First-principles data

With PBEsol on HSE06 geometries, we obtain for substitutional copper on the silicon site (CuSi) in zinc-blende Si₀.₅Ge₀.₅ (F4̄3m, #216) (an ordered alloy, charge -2, spin 1/2, about Cs symmetry, nucleus: Cu with 4 Ge at 2.32 to 2.36 Å, part of the defect, 2.36 Å from the atom with the most spin) (remark: transition-metal guests' couplings missed their lab check; much of the isotropic part may be the PAW potential's error; the orbital term is left out, and may be large) an isotropic ⁶³Cu hyperfine coupling a of -9.71 MHz. Calculations on a Zn atom (bonded to 4 O at 1.88 to 2.09 Å) in amorphous InGaZnO_x (In/Ga/Zn molar ratio 1/2/1) (quenched, defect-free, sample ID 2) with r2SCAN (remark: such values missed their lab check; a learned potential made the glass) yield a quadrupole coupling C_Q of ⁶⁷Zn of 23.7 MHz and a field-gradient asymmetry η of 0.74. Calculations on EtSH adsorbed on fluorinated rutile TiO2(110), with 5.2 terminal F and 5.2 bridging F per nm² (coverage 0.87 per nm², intact) with RPBE-D3//r2SCAN+rVV10 (remark: not checked against measurements; depends on the slab's thickness; the surface is metastable, as it has a lower form) yield an adsorption energy (negative if bound) of -0.26 eV. With transition-state theory on optB88-vdW//r2SCAN+rVV10, we obtain for the reaction AlCl3 → AlCl2* + Cl* at a full inhibitor layer of (dimethylamino)trimethylsilane (bound by SiMe3(NMe2) → SiC5H14N* + ½ H2; 2.0 per nm²) on pristine W(110) (1.48 nm² surface unit cell, gas-phase pressure of 10 Pa) (remark: not checked against measurements; from a constrained structure, not a true saddle; other bonds change too; the inhibitors move aside, over an unknown barrier; the top may be a constrained point on the way into the layer; with estimated vibrations) a log10 of the net rate per site in s⁻¹, ignoring competing reactions (150 °C) of 4.3, a log10 of the net rate per site in s⁻¹, ignoring competing reactions (250 °C) of 4.3 and a log10 of the net rate per site in s⁻¹, ignoring competing reactions (350 °C) of 3.5. Calculations on the reaction 1/2 H2(g) → H(surface) on bare Pt(111) following hydrogen adsorption, 30.0 × 10¹⁴ cm⁻² H added (in-plane supercell area: 0.80 nm2) with rev-vdW-DF2//r2SCAN+rVV10 (remark: r2SCAN+rVV10 missed its lab check; a rebuilt layer, which a real surface needn't reach; r2SCAN+rVV10's magnetism here may be an artefact) yield a mean reaction energy (from zero up to this coverage) of -0.18 eV and a mean reaction energy (from 22.5 per nm² up to this coverage) of 0.10 eV. Calculations on the band of the antisymmetric N-H stretch of weakly hydrogen-bonded NH2 bonded to Si (2 modes per cell) at the reacting site before the step N-H* + SiMe2(NMe2)2 → N-SiMe2(NMe2)* + HNMe2 on β-Si₃N₄(0001) (NH₂: 6.0 nm⁻², NH: 6.0 nm⁻²) (slab model with a cell area of 1.5 nm²) with PBEsol (remark: not checked against measurements) yield an infrared intensity (per cell, field normal to the surface) of 15 km/mol. Calculations on the gas-phase reaction Zr(NEtMe)4 → ZrH(NEtMe)3 + MeN=CHMe with transition-state theory on ωB97M(2)//PBE0-D3(BJ) (remark: not checked against measurements; the saddle lies below the separated products) yield a log10 of the high-pressure rate constant in s⁻¹ (200 °C) of -4.6, a log10 of the high-pressure rate constant in s⁻¹ (300 °C) of -1.6 and a log10 of the high-pressure rate constant in s⁻¹ (400 °C) of 0.6. Calculations on scandium-doped monoclinic HfO₂, S.G. P21/c, 6.25% cation-site doping, O-site vacancies 1.56% compensating and 1.56% uncompensated (no applied stress, one SQS realization with cell contents Hf₃₀Sc₂O₆₂) with r2SCAN+rVV10 yield a density of 9.772 g/cm³ and an effective polar phonon frequency of 349 cm-1. Calculations on the reaction Zn* + HCOOH(g) → Zn(HCOO)* + H* (on O) at a top Zn atom (originally bonded to 3 O) on bare wz-ZnO(101̄0) (in-plane supercell area: 1.34 nm2) with r2SCAN+rVV10 (remark: not checked against measurements) yield a reaction energy of the ligand's uptake of -2.39 eV. Calculations on rutile TiO2 with 2 Al for Ti and 1 O vacancy in 16 formula units (lowest arrangement found, (101) film strained 50% of the way to the lattice of MoO2, space group P1) with DD-PBE0 on r2SCAN+rVV10 geometries (remark: not checked against measurements; the rutile cell can't hold a distortion that may lower it; for one orientation of the dopants) yield a calculated band gap of 3.46 eV. With transition-state theory on r2SCAN-D4//PBE0-D3(BJ), we obtain for the gas-phase reaction MgEt2 + H2O → MgEt(OH) + C2H6 (remark: not checked against measurements; the reactants first form a complex; the barrier from the reactants' complex may be much higher; at the collision or kT/h limit) a log10 of the rate per molecule in s⁻¹ under 100 Pa of the co-reactant (200 °C) of 7.0 and a log10 of the rate per molecule in s⁻¹ under 100 Pa of the co-reactant (300 °C) of 7.0. Calculations on gaseous VI4 (name: vanadium tetraiodide) with ωB97X-D3(BJ) yield a Hirshfeld charge on the V atom of 0.11 e, a Hirshfeld charge on each I atom of -0.03 e, a Hirshfeld spin population on the V atom of 1.07 and a Hirshfeld spin population on each I atom of -0.02. With rev-vdW-DF2//r2SCAN+rVV10, we obtain for B₂H₆ adsorbate on a hydroxylated α-Al₂O₃(0001) surface with a bridging OH coverage of 15.3 per nm² (adsorbed as the whole molecule, 0.73 per square nanometre) (remark: not checked against measurements) an adsorption energy (negative if bound) of -0.38 eV. With r2SCAN-D4//ωB97X-D3(BJ), we obtain for e + BF₃(OH₂) → F + BF₂(OH₂)+ + 2e (dissociative ionization, gas phase) (remark: not checked against measurements) a thermochemical threshold energy at 0 K of 13.08 eV. With PBEsol + non-self-consistent spin-orbit coupling on rescaled r2SCAN geometries, we obtain for a free-standing (110) slab, 3 nm thick, of Ir (Fm3̄m, #225) (22-atomic-layer film with current flowing along [11̄0] at 300 K) (remark: not checked against measurements) a ballistic conductance per width (Fermi level shifted by -0.2 eV) of 51.8 G₀/nm, a ballistic conductance per width (Fermi level shifted by -0.1 eV) of 53.0 G₀/nm, a ballistic conductance per width (Fermi level shifted by +0.1 eV) of 54.2 G₀/nm and a ballistic conductance per width (Fermi level shifted by +0.2 eV) of 54.9 G₀/nm. Calculations on IL-type (ilmenite) SrZrO₃ (space group R3̄, zero stress) with HSE06 on r2SCAN+rVV10 geometries (remark: not checked against measurements; the ilmenite-type cell's phonons weren't tested) yield a calculated band gap of 6.40 eV. With r2SCAN-D4//ωB97X-D3(BJ), we obtain for the gas-phase dissociative ionization e⁻ + InCl2(NMe2) → InCl(NMe2)⁺ (as loosely held pieces) + Cl + 2 e⁻ (remark: not checked against measurements) a thermochemical threshold energy at 0 K of 9.18 eV. Calculations on monoclinic (P21/c) HfO2 with Ga on 18.8% of the cation sites and compensating vacancies on 4.69% of the O sites (stress-free, one quasi-random Hf26Ga6O61 cell) with r2SCAN+rVV10 (remark: not checked against measurements) yield a shortest edge of the pseudocubic cell of 5.087 Å, a middle edge of the pseudocubic cell of 5.097 Å and a longest edge of the pseudocubic cell of 5.267 Å. Calculations on pašavaite (Pd₃Pb₂Te₂) (structure optimized with r2SCAN, axes chosen so that b > c > a) with HSE06 + Boltzmann transport with a constant mean free path (remark: the same calculation in r2SCAN missed its lab check) yield an ordinary weak-field Hall coefficient at 295 K (negative if electron-like) (field along a) of 1.76 ×10⁻¹⁰ m³/C, an ordinary weak-field Hall coefficient at 295 K (negative if electron-like) (field along b) of -6.42 ×10⁻¹⁰ m³/C, an ordinary weak-field Hall coefficient at 295 K (negative if electron-like) (field along c) of -8.17 ×10⁻¹⁰ m³/C and an ordinary weak-field Hall coefficient at 295 K (negative if electron-like) (averaged over directions) of -4.27 ×10⁻¹⁰ m³/C. Calculations on the asymmetric (1 2̄ 0)/(1̄ 4̄ 2) interface between MnP-type RhSi grains misoriented by 67° with r2SCAN yield an excess volume per area of 0.22 Å, a shortest Si-Si distance of 2.31 Å, a shortest Si-Rh distance of 2.29 Å and a shortest Rh-Rh distance of 2.78 Å. With HSE06 ΔSCF on r2SCAN geometries, we obtain for a Ga atom (with a share of the trapped electrons; neighbours O at 1.91, 1.92 and 1.94 Å; nearest metal Ga at 2.40 Å; 2.02 Å from the defect) at an O vacancy holding one H (charge -1; as H on metal; the missing O was bonded to 2 Ga and 1 Zn; nearest metals Ga at 1.3 Å, Ga at 2.0 Å, Zn at 2.1 Å, Ga at 3.1 Å and Ga at 3.3 Å) in amorphous ternary oxide containing gallium and zinc in a mole ratio of 2 to 1 (remark: not checked against measurements; a learned potential made the glass; metals trap two of the electrons, and in HSE06 such forms are almost never as stable as charge +1; without the cell's charged background, about 0.2 eV higher per unit of positive charge) a core-level Ga 2p binding-energy shift (relative to its element's mean in the defect-free film) of -0.20 eV. Calculations on aqueous-phase scission of the germanium–sulfur bond in GeH₂(OH)-SGeH₃ (a molecular model for GeS₂) by HBr (3 more waters included explicitly, 1 mol dm⁻³ etchant with its components already associated, proceeds directly with no adduct) with ωB97M-V/SMD//B3LYP-D4 (remark: this method missed its lab check) yield a Gibbs energy barrier at 25 °C (largest rise from the reactants or any minimum reached first) of 73.6 kJ/mol and a log10 of the Eyring rate per bond in s⁻¹ (25 °C, 1 mol/L of preassociated etchant) of -0.1. Calculations on an isolated Sn⁰–Re⁰ atom pair (lowest-lying state found, measured from the free-atom dissociation limit) with scalar-relativistic Hartree-Fock (remark: not checked against measurements) yield an interaction energy (0.9 Å apart) of 461.3 eV and an interaction energy (1 Å apart) of 293.5 eV. Calculations on the process e⁻ + SnCl₃(OAc) → SnCl₃⁻ + OAc (DEA, gas phase) with PBE0-D3(BJ)//ωB97X-D3(BJ) (remark: not checked against measurements) yield a thermochemical threshold energy at 0 K of -0.62 eV.